Crystal & Case & Method & Remark & lg θ$_{eq}$ for molecular adsorption at 250 °C, with no reactions considered \\
\hline
amorphous Si$_3$N$_4$, surface groups: 4.3 NH$_2$/nm² + 4.3 NH/nm² & MoCl5 adsorbed, at a gas pressure of 10 Pa, in a 1.16 nm² simulation cell & transition-state theory on HSE06-D3(BJ)//r2SCAN+rVV10 & not checked against measurements; includes a surface proton's move; one patch of a glass that a learned potential made; the slab has a lower form & 0.0 \\
clean tungsten (110) surface & Mo(CO)6 adsorbed on a full inhibitor layer of iodoethane (bound by EtI → C2H4* + I* + ½ H2; 2.7 per nm²), at a gas pressure of 10 Pa, in a 1.48 nm² simulation cell & transition-state theory on optB88-vdW//r2SCAN+rVV10 & not checked against measurements; with estimated vibrations & -8.2 \\
amorphous SiO$_2$ surface with an OH density of 4.1 nm⁻² & dimethylbis(methylcyclopentadienyl)hafnium adsorbed, at a gas pressure of 10 Pa, in a 1.45 nm² simulation cell & transition-state theory on rev-vdW-DF2//r2SCAN+rVV10 & not checked against measurements; one patch of a glass that a learned potential made; the slab has a lower form & -5.3 \\
amorphous Al2O3 with 7.2 OH per nm² & (cyclopentadienyl)indium adsorbed, 1.11 nm² cell, gas at 10 Pa & transition-state theory on r2SCAN+rVV10 & not checked against measurements; one patch of a glass that a learned potential made; the adsorbed molecule has a nearly broken bond; the slab has a lower form & -4.1 \\
bare Ru(0001) & tetrakis(ethylmethylamido)hafnium adsorbed on a full inhibitor layer of aniline (bound by aniline → C6H6N* + ½ H2; 1.9 per nm²), 1.57 nm² cell, gas at 10 Pa & transition-state theory on r2SCAN+rVV10 & not checked against measurements; with estimated vibrations & -5.9 \\
clean copper (111) surface & bis(ethylcyclopentadienyl)ruthenium adsorbed on a full inhibitor layer of CF3COOH (bound by CF3COOH → C2O2F3* + ½ H2; 6.1 per nm²), at a gas pressure of 10 Pa, in a 1.48 nm² simulation cell & transition-state theory on optB88-vdW//r2SCAN+rVV10 & not checked against measurements; the adsorbed precursor is ionized, so this holds only at about one per cell; with estimated vibrations & -3.4 \\
amorphous HfO$_2$ surface with an OH density of 6.7 nm⁻² & (cyclopentadienyl)tris(dimethylamido)hafnium adsorbed on a full inhibitor layer of HCOOH (bound by HCOOH + OH* → CHO2* + H2O; 6.7 per nm²), less one molecule per cell,, at a gas pressure of 10 Pa, in a 1.19 nm² simulation cell & transition-state theory on ωB97M-V//r2SCAN+rVV10 & not checked against measurements; one patch of a glass that a learned potential made; with estimated vibrations & -4.7 \\